| compound | system | theory | net spin on the atom (in its Voronoi cell) [electrons] | net s spin on the atom (in its PAW sphere) [electrons] | net p spin on the atom (in its PAW sphere) [electrons] | net d spin on the atom (in its PAW sphere) [electrons] | net f spin on the atom (in its PAW sphere) [electrons] |
|---|---|---|---|---|---|---|---|
| m-hafnium oxide | complex formed by a tantalum-on-hafnium substitution and a zirconium-on-hafnium substitution, charge 0, spin 1/2, about C1 symmetry, nucleus: Ta with 7 O at 2.01 to 2.23 Å, part of the defect and with the most spin | HSE | 0.683 | 0.079 | 0.002 | 0.675 | 0.001 |